DFT results

Calculations on a freestanding Hf₀.₅Zr₀.₅O₂ membrane with (001) faces and 6 cation layers, derived from the antipolar orthorhombic Pbca polymorph (indexed on a 10.0 × 5.2 × 5.1 Å cell, Hf and Zr in alternate planes, bare, doped with 1 Ti for Hf per 53 Å² cell, dopants in the second cation layer) with r²SCAN+rVV10 (remark: this method missed its lab check; includes a lasting rearrangement of the host) yield a Ti segregation energy relative to the film centre (negative if favourable) of -0.152 eV per Ti.
With r²SCAN on r²SCAN+rVV10 geometries, we obtain for a freestanding (110)-oriented rutile SnO₂ (P42/mnm) film 6 cation layers thick (1 Ti (on Sn) per 43 Å² 2×1 cell, clean faces, dopants in the first cation layer) (remark: the same calculation in r2SCAN+rVV10 missed its lab check) a Ti segregation energy relative to the film centre (negative if favourable) of -0.599 eV per Ti.